Compound & System & Theory & Remark & Equilibrium charge state with EF = E_VBM of Al0.25Ga0.75N [e] & Charge state with the lowest formation energy for EF at the CBM of Al0.25Ga0.75N [e] \\
\hline
interstitial O near SiO2 on polar Al0.25Ga0.75N faces & 5.7 Å into the amorphous SiO2 from interface 2, the N face, (000-1), of Al0.25Ga0.75N against SiO2, bonded to 1 O + 1 Si at charge +1, bonded to 1 Ga + 1 Si at charge -2 & TASK & one site in one model; shallow levels aren't counted; includes a wider rearrangement of the stack; the defect moves or rebonds away from this site; its depth differs with its charge & 0.00 & -2 \\